Calculated properties

Ir migration by the vacancy mechanism in TiC (space group Fm-3m) (on C's site, paired with a vacancy of C) was studied in r²SCAN, where its Q_Bader(Ir), lowest-energy state equals -1.31 e, its magnetic moment of Ir in the lowest-energy state equals 0 μB, its defect relaxation volume in the ground state equals 17.5 Å³, its nearest iridium-titanium separation in the lowest-energy state equals 2.23 Å and its nearest iridium-carbon separation in the lowest-energy state equals 2.35 Å.
Within B3LYP-D4/C-PCM, the second transition state in the aqueous cleavage of the Si-H bond of Si(SiH3)(OH)2-H (a cluster model of silicon) by OH⁻ with N(CH3)4⁺ (3 further explicit waters, etchant at 1 mol/L, its parts already together, associative path; at this point: Si-H breaks and H transfer) is found to have a Si-H bond distance (bond to the leaving group) of 2.375 Å and an abs(ν_imag) of 271 cm^-1.
The band of the rock of CH3 bonded to C (mixed with the wag of CH2 bonded to C and three Mo; C-C stretch of CH3 bonded to C; the higher in wavenumber of 2 such; one mode per cell) at the reacting site before the step Et* + H* → C2H6 (earlier: C2H6 dissociates at a bond to H) on clean (110) surface of molybdenum (slab model with a cell area of 1.1 nm²) was studied in r2SCAN+rVV10 (remark: such values missed their lab check in r2SCAN+rVV10), where its ν̃_harm equals 1045 cm^-1 and its harmonic frequency with H replaced by D equals 766 cm^-1.
The reaction Ti* + 4 F* + HNMe2(g) → Ti vacancy + TiF3(NMe2)(g) + HF(g) at a top Ti atom (originally bonded to 4 O and 2 F) on fluorinated anatase TiO2(101), with 10.3 F per nm² (in-plane supercell area: 1.16 nm2) was studied in RPBE//r2SCAN+rVV10 (remark: r2SCAN+rVV10 missed its lab check on which materials etch), where its overall energy of reaction per atom etched equals 2.07 eV.
Within r2SCAN+rVV10//rev-vdW-DF2, the reaction 5 Ta(N(CH3)2)5(g) + 6 NH3(g) → Ta5N6(s) + 25 HCN(g) + 43/2 H2(g) + 25 CH4(g) (remark: this method missed its lab check, putting depositions too far uphill) is found to have an electronic reaction energy ΔEr of 32.30 eV, a thermodynamic driving force as ΔG of reaction at 200 °C, each gas at 1 bar of -16.98 eV, a thermodynamic driving force as ΔG of reaction at 300 °C, each gas at 1 bar of -25.52 eV and a thermodynamic driving force as ΔG of reaction at 400 °C, each gas at 1 bar of -34.06 eV.
As-doped diamond (Fd-3m) with [As] = 1.4×10²¹ cm⁻³ (0.781 at.% on C sites) (neutral dopants arranged periodically, fixed undoped r2SCAN cell, without spin-orbit interaction) was studied in LAK on r2SCAN geometries (remark: the same calculation in HSE06 missed its lab check), where its theoretical Δ(EC − EV) of the pristine host with the same density n of jellium-compensated electrons equals -0.007 eV, its optical mass of the pristine host at the same free-electron density with compensating jellium equals 0.412 m₀ and its unscreened free-carrier plasma energy of the undoped crystal with as many electrons and a uniform neutralising background equals 2.15 eV.
the exchange reaction NbH2F3(g) + SiH4(g) → NbH3F2(g) + SiH3F(g) was studied in r2SCAN-D4//ωB97X-D3(BJ) (remark: not checked against measurements), where its enthalpy of activation at 298 K (singlet pathway, from separated reactants) equals 41.1 kJ/mol.
the aqueous oxidation of the Si-Si bond of SiH3-SiH3 (a cluster model of silicon) by HO2⁻ (2 further explicit waters, etchant at 1 mol/L, multistep oxidation) was studied in DLPNO-CCSD(T)/CBS//B3LYP-D4 plus ωB97M-V/SMD solvation (remark: this method missed its lab check), where its overall free-energy barrier ΔG‡ (25 °C, largest climb from the reactants or any earlier minimum) equals 48.9 kJ/mol and its log10 of the pseudo-first-order Eyring rate constant per bond in s⁻¹ at 25 °C and 1 mol/L etchant equals 4.2.
A Zn atom (bonded to 4 O; 3.82 Å from the defect) at an O vacancy holding one H (charge -1; as H on metal; the missing O was bonded to 2 In, 1 Ga and 1 Zn; nearest metals Zn at 1.9 Å, In at 2.3 Å, In at 2.3 Å, Ga at 2.5 Å and In at 3.4 Å) in amorphous indium gallium zinc oxide with an atomic ratio of In:Ga:Zn = 1:2:1 was studied in LAK on r2SCAN geometries (remark: such values missed their lab check; a learned potential made the glass; it may ionize in a larger cell; metals trap two of the electrons, and in HSE06 such forms are almost never as stable as charge +1), where its ⁶⁷Zn NMR quadrupolar coupling parameter C_Q equals 16.5 MHz.
the gas-phase reaction between MoO2Cl2 and HBr yielding the addition product MoO(OH)BrCl2 was studied in transition-state theory with Eckart tunneling on CCSD(T)//ωB97X-D3(BJ) (remark: not checked against measurements; may be far slower at low pressure; its basis overbinds saddles with such heavy atoms, so the barrier is probably too low), where its log₁₀ of the rate coefficient in cm³ molecule⁻¹ s⁻¹ at 100 °C in the high-pressure limit equals -22.6, its log₁₀ of the rate coefficient in cm³ molecule⁻¹ s⁻¹ at 200 °C in the high-pressure limit equals -20.7, its log₁₀ of the rate coefficient in cm³ molecule⁻¹ s⁻¹ at 300 °C in the high-pressure limit equals -19.4 and its log₁₀ of the rate coefficient in cm³ molecule⁻¹ s⁻¹ at 400 °C in the high-pressure limit equals -18.5.
A Ga atom (with a share of the trapped electrons; neighbours O at 1.82, 1.95 and 2.02 Å; nearest metal Ga at 2.49 Å; 2.31 Å from the defect) at an O vacancy holding one H (charge -1; as H on metal; the missing O was bonded to 2 In and 2 Ga; nearest metals In at 1.9 Å, Ga at 2.1 Å, In at 2.2 Å, Ga at 2.3 Å and Ga at 3.4 Å) in non-crystalline In-Ga oxide of metal composition In:Ga = 2:1 was studied in LAK on r2SCAN geometries (remark: such values missed their lab check; a learned potential made the glass; it may ionize in a larger cell; metals trap two of the electrons, and in HSE06 such forms are almost never as stable as charge +1; includes a lasting rearrangement of the glass; the sign means little, as η is near 1), where its ⁷¹Ga quadrupole coupling constant (C_Q) equals 26.7 MHz and its quadrupolar asymmetry parameter ηQ equals 0.95.
A Zn atom (bonded to 4 O; 3.32 Å from the defect) at an O vacancy holding one H (charge +1; as H on metal; the missing O was bonded to 1 Ga and 2 Zn; nearest metals Zn at 1.8 Å, Ga at 1.8 Å, Ga at 2.8 Å, Zn at 2.9 Å and Zn at 3.4 Å) in amorphous indium gallium zinc oxide with an atomic ratio of In:Ga:Zn = 1:3:6 was studied in r²SCAN (remark: such values missed their lab check; a learned potential made the glass), where its ⁶⁷Zn NMR quadrupolar coupling parameter C_Q equals 18.0 MHz and its quadrupolar asymmetry parameter ηQ equals 0.30.